## K$_2$AgAs (Cmcm, #63), Mn atom occupying an Ag lattice site (Mn$_\text{Ag}$), 12.5% Mn-doped
HSE06 hybrid DFT results
remark: doubtful
calculated widest gap near the Fermi level: 0.706 eV